DFT results

[PBEsol+SOC] Fe6ZnGe in P4/mmm, -1.6% biaxial strain in the (001) plane: net magnetic moment = 1.75 μB per atom
[HSE03] Sn5Ge4Si in I-4: volume = 28.6 Å³ per atom
[GGA-PBEsol] L21 Co2TiGe, +1% equibiaxial strain in (110) (remark: without LO-TO splitting): highest zone-center phonon frequency = 258 cm⁻¹
[rMS-RPBEl] AlTa in #198, using the TaSi cell parameters: density of states within about 0.2 eV of the Fermi level = 0.743 states/eV per atom
[GGA-PBEsol] Ir3W in #221: density of states within about 0.2 eV of the Fermi level = 0.691 states/eV per atom, mean Fermi velocity = 4.639 10⁵ m/s, shear modulus (Hill average) = 232.8 GPa, Young's modulus (Hill average) = 581.2 GPa, elastic constant C11 = 632.7 GPa, elastic constant C12 = 261.1 GPa
[r²SCAN] Ba2BeN2 in I4/mmm: density = 5.062 g/cm³, mean distance to the nearest neighbour = 2.006 Å, lattice constant a = 4.104 Å, lattice constant c = 12.14 Å, mean distance from the Ba site to its 5 nearest neighbours = 2.873 Å
[AM05] Heusler AlIr2Mn (remark: without LO-TO splitting): highest zone-center phonon frequency = 328 cm⁻¹
[r2SCAN+rVV10] Pb2CdSn2S5 in R-3m, +1.5% biaxial strain in the (0001) plane, other dimensions held: energy relative to the unstrained cell = 4.808 meV/atom, mean in-plane stress, positive in tension = 2.063 GPa